Task: estimate the HSEsol result for tetragonal Ca2RhN2(001) in I4/mmm (d_slab = 18.4 Å).
Answer: work function 2.5 eV

Task: estimate the PET-MAD-S 1.6 (machine-learned potential) result for a Pb-on-Ta substitution (site 2 of 2) in tetragonal ordered Ta0.625Nb0.375C in P4/mmm (sublattice concentration 1/10).
Answer: substitution energy 7.0 eV

Q: What does PBEsol give for a neutral Ir antisite on the Nb site in cubic NbFeIrAl in F-43m (32-atom supercell, referenced to the pure elements)?
A: The formation energy is 1.2 eV.

Q: What does r2SCAN+SOC give for a vanadium-on-Si substitution in C54 titanium disilicide (sublattice concentration 1/24)?
A: The density of states within about 0.4 eV of the Fermi level is 0.419 states/eV per atom.

Task: estimate the HSE06 result for Ta3In in P4/mmm.
Answer: density of states within about 0.4 eV of the Fermi level 0.426 states/eV per atom

Task: estimate the PBEsol result for rhombohedral Ta3In2Se6 in R32 (remark: without LO-TO splitting).
Answer: highest zone-center phonon frequency 255 cm-1

Task: estimate the r2SCAN result for a N-on-O substitution (4-fold site) in rhombohedral La4Zr3O12 in R-3 (sublattice concentration 1/24).
Answer: computed widest gap near the Fermi level 2.299 eV and computed gap between filled and empty levels 1.075 eV

Q: What does optB86b-vdW give for a 2D sheet of monoclinic AgBrCl in Cm (3L) (remark: doubtful)?
A: The work function is 6.4 eV.

Task: estimate the HSE06 result for tetragonal SrHN(110) in I4mm (d_slab = 15.9 Å).
Answer: surface energy 0.2 J/m2

Q: What does r2SCAN give for rhombohedral Y8FeSb3Se4 in R-3m?
A: The volume is 26 Å³/atom.

Task: estimate the HISS result for PtCo3Rh2Al6 in Amm2.
Answer: computed band gap 0.0 eV

Task: estimate the HISS result for the (110) surface of Hg2SSe in I-42d (8.5 Å film).
Answer: computed band gap 1.7 eV